{"compound": "NiAl", "space_group": "Pm-3m, cubic", "system": "uniaxial deformation normal to the (111) planes, Poisson effect suppressed", "method": "r2SCAN", "remark": "past the first instability in r2SCAN", "bond distance r_Ni–Al (bond with the largest elongation, ε_tensile = 33%) [Å]": 3.295, "bond distance r_Ni–Al (bond with the largest elongation, ε_tensile = 36%) [Å]": 3.369}
{"compound": "isolated neutral Ca–Ag diatomic system", "system": "state: lowest found, energy reference: free atoms", "method": "scalar-relativistic MP2", "remark": "not checked against measurements", "interatomic potential at 1.3 Å [eV]": 35.65, "interatomic potential at 1.4 Å [eV]": 23.60, "interatomic potential at 1.5 Å [eV]": 15.49, "interatomic potential at 1.6 Å [eV]": 10.17, "interatomic potential at 1.8 Å [eV]": 4.224, "interatomic potential at 2 Å [eV]": 1.357}
{"compound": "GaN", "system": "Ga–P defect pair (Ga_{i}–P_{N}), in the q = +1 charge state", "method": "r2SCAN", "q_Bader(Ga) for one atom 1.2 Å from the defect center [e]": 0.70, "q_Bader(Ga) for one atom 2.1 Å from the defect center [e]": 1.44, "mean Bader charge on 2 Ga atoms at 2.3 Å from the defect centre [e]": 1.46, "mean Bader charge on 2 N atoms at 2.5 Å from the defect centre [e]": -1.63, "q_Bader(N) for one atom 2.9 Å from the defect center [e]": -1.60, "q_Bader(N) for one atom 3.0 Å from the defect center [e]": -1.60}
{"compound": "gaseous TMCTS", "system": "name: 2,4,6,8-tetramethylcyclotetrasiloxane", "method": "binary-encounter-Bethe (BEB) theory on Hartree-Fock orbitals with an ωB97M-V threshold", "remark": "not checked against measurements", "total electron-impact ionization cross section Q_ion(100 eV) [Å²]": 27.0, "total electron-impact ionization cross section Q_ion(200 eV) [Å²]": 21.9, "total electron-impact ionization cross section Q_ion(500 eV) [Å²]": 13.0, "total electron-impact ionization cross section Q_ion(1000 eV) [Å²]": 7.91}